[HSE06] Ru1 Si2 Ta2 (C2/m, no. 12), neutral Si monovacancy, 30-atom simulation cell: computed gap between the highest occupied and lowest unoccupied levels = 0.000 eV
[HSE06] ordered Sn0.4375Si0.0625Ge0.5 (P1, no. 1), Ge-site As (site 2 of 8), substitution level 1/16 (remark: doubtful: the cell isn't fully relaxed): computed gap between the highest occupied and lowest unoccupied levels = 0.000 eV